Calculated properties

According to r2SCAN, ScAlSi (Cmcm) (spin-orbit: if heavy) has an electrical resistivity of a square nanowire 8 nm wide at room temperature (r2SCAN, with any SOC correction) of 25.0 μΩ cm.
According to r2SCAN, Ti4Pt4AlGe3 (P-43m, no. 215) has a ρ_calc of 9.54 g/cm3, an E_compound − E_competing phases of 31 meV per atom, a cohesive energy of the solid of 5.66 eV/atom and an electronic DOS g(EF) of 0.94 per eV per atom.
According to r2SCAN, CaTh2Ni2 (P-6m2, no. 187) has a bulk elastic modulus of 36 GPa.
According to r2SCAN, D03 LaMg3 has a logarithmic average phonon frequency ω_log in r2SCAN of 13.5 meV and an electron–phonon coupling constant times mean square phonon energy of 90 meV².
According to r2SCAN, NaAs (Immm, no. 71) has an E_f of -0.35 eV/atom. In experiments on NaAs (P212121), the formation enthalpy is -96.2 kJ/mol, or -0.499 eV/atom (single crystal, 298.15 K).
According to Boltzmann equation in r2SCAN+rVV10, CsRb2TlRe4Te10 (R3, no. 146) (temperature: 300) has a lattice thermal conductivity (κxx + κyy + κzz)/3 at room temperature (r2SCAN, BTE) of 0.16 W/(m·K), a minimum over directions of the lattice thermal conductivity κl at room temperature from r2SCAN Boltzmann transport of 0.16 W/(m·K), a κph anisotropy ratio (max/min, 300 K, r2SCAN-BTE) of 1.02, an average frequency-normalised phonon broadening at room temperature from r2SCAN including dispersion interactions of 6.4 % and a coherence fraction κC/(κP + κC) at room temperature in vdW-corrected r2SCAN of 76 %.
According to r2SCAN+rVV10, the (111) surface of CuAsTe (C2/c) has a γ_surf of 0.48 J m⁻².
At the r2SCAN+rVV10, with HSE06's ε∞ level, La4O4(O2)3 (C2/m) shows a frequency of the highest optical mode at the Γ point (LO–TO splitting included) of 1164 cm⁻¹ and a total bandwidth of hyperbolic dispersion of 380 cm⁻¹.
According to r2SCAN, Nb5ReNi2B6 (Amm2, no. 38) has a calculated VBM–CBM gap of 0.00 eV.
According to r2SCAN, the NbO2(011) surface (P21/c, no. 14) has a γ_surf of 1.12 J m⁻².
According to r2SCAN+rVV10, the Li3Pb2Lu3Te8(101) surface (P2/m, no. 10) (remark: may be polar) has a γ_surf of 0.56 J m⁻².
At the r2SCAN level, MoGaAl4 (P6322, no. 182) shows an average volume per atom of 15.2 Å3/atom.
According to r2SCAN, TiCoBe2 (I4/mmm, no. 139) has a bulk elastic modulus of 105 GPa.
According to DD-RSH-CAM with spin-orbit coupling, CuSbS2 (C2/c, no. 15) has a calculated bandgap difference (lowest direct − fundamental, DD-RSH-CAM) of 0.01 eV.
At the perturbation theory (r2SCAN) level, Li2HgSiTe4 (I-42m, no. 121) (temperature: 600, bands: hse06, carriers: electrons, doping: 19) shows an ε∞ (AMSET input) of 7.7.
At the r2SCAN level, SrOs3RhB4 (P2) shows a total magnetic moment per atom of 0.00 μ_B/atom.
At the HSE06 with spin-orbit coupling where it matters, at 300 K level, NbRhGe (F-43m) shows a density of states effective mass for electrons mde with the HSE06 hybrid functional of 0.61 m_e.
According to r2SCAN+rVV10, the (0001) surface of Cs2Au6Br (P-3) has a γ_surf of 0.43 J m⁻².
According to r2SCAN, ScMo2B6 (R-3m) has an average volume per atom of 9.3 Å3/atom.
At the HSE06 level, wurtzite GaN shows a calculated smallest valence-to-conduction band separation at the same k-point of 3.16 eV and a calculated Eg (with SOC) of 3.16 eV. Experimentally, GaN (P63mc) has a band gap of 3.4 eV (wurtzite, at Γ) and a band gap of 3.4 eV (2H).
According to perturbation theory (r2SCAN), RaTe3 (P-421m, no. 113) (temperature: 600, bands: hse06, carriers: holes, doping: 19) has an ε∞ (AMSET input) of 10.0.
At the r2SCAN level, LuZrBi2 (R-3m, no. 166) shows a ρ_calc of 10.07 g/cm3, an E_compound − E_competing phases of 101 meV per atom, a cohesive energy of the solid of 4.23 eV/atom and an electronic DOS g(EF) of 0.58 per eV per atom.
At the AMSET without the carriers' screening of phonons (r2SCAN's bands fitted to HSE06's, with spin-orbit coupling) level, ordered Mg0.125Cd0.875Te2 (P-1, no. 2) shows a μn at 900 K from AMSET of 11 cm²/Vs, a (S²σ)_max (n-type, T = 900 K, AMSET) of 12.0 μW/(cm K²), a S (AMSET, ne = 10¹⁹ cm⁻³, T = 900 K) of -462 uV/K, a ZT at optimal n-type doping (T = 900 K, assumed κL) of 0.86, a second-best-axis μn at 900 K computed with AMSET of 11 cm²/Vs and a polar optical phonon scattering rate of electrons in the pure crystal at 900 K of 209.4 per ps.
At the the Boltzmann equation for a metal (r2SCAN, scaled by Ziman's formula, with PBEsol's spin-orbit correction) level, BaZnSnAs (I4/mmm, no. 139) (spin-orbit: if heavy) shows a phonon contribution to the resistivity at 77 K from Ziman's formula with the r2SCAN functional and any spin-orbit coupling (SOC) correction of 7.95 μΩ cm.